formula	symmetry	case	functional	remark	result	measured
wurtzite GaAs	P63mc	indium at the gallium position, on 1 of 18 sublattice sites	DFT-PBEsol	-	substitution energy 0.38 eV	-
WV3Se8	Cm	-	rVV10	-	density of states within about 0.4 eV of the Fermi level 0.473 states/eV per atom; spin polarisation near the Fermi level -1.03 %; largest spin moment on one atom 0.896 μB	-
Ba4SbTe2Cl	I4/mmm	-	MACE-MPA-0 (machine-learned potential)	-	formation energy -1.73 eV per atom	-
orthorhombic Sc2GaAl2N5	Imm2	-	DFT-HSE06	-	theoretical widest gap near the Fermi level 3.564 eV; theoretical gap between filled and empty levels 3.564 eV	-
AgBGeO4	I-4	Zn substituting for B, 1 in 4	DD-r2SCANH	-	theoretical gap between filled and empty levels 0.000 eV; net spin moment of the cell 1 μB; largest spin moment on one atom 0.130 μB	-
orthorhombic BeCdSe2	Pmn21	(100)-oriented surface, thickness t = 11.7 Å	DFT-HSE06	-	electron affinity 3.42 eV	-
orthorhombic Ag3BiSe4	Pmn21	chlorine at the selenium position (site 1 of 3), on 1 of 16 sublattice sites	DFT (LDA)	doubtful: it includes the strain energy of another functional's geometry	substitution energy -1.40 eV	-
tetragonal ZrAl3	-	(100)-oriented surface, thickness t = 4.0 Å	DFT (LDA)	-	work function 4.09 eV	ZrAl3 (phase not stated): work function 3.31 eV (1400 K, approximate)
tetragonal NiAg2Cu4	I4mm	(100)-oriented surface, thickness t = 4.1 Å	DFT-PBEsol	-	net magnetic moment 0.06 μB per atom	-
monoclinic Ge7Si9	Cm	phosphorus at the silicon position (site 9 of 9), on 1 of 27 sublattice sites	DFT-r2SCAN	doubtful: the k-mesh, or the interpolation on it, may be too coarse	lattice constant a 12.96 Å; lattice constant b 3.927 Å; lattice constant c 13.49 Å	-
trigonal LaGa2Ge2	P-3m1	-	WC	-	density of states within about 0.4 eV of the Fermi level 0.349 states/eV per atom	-
Ta2AuAl	P4/mmm	Ge substituting for Al, 1 in 8	DFT-r2SCAN	-	substitution energy 0.55 eV	-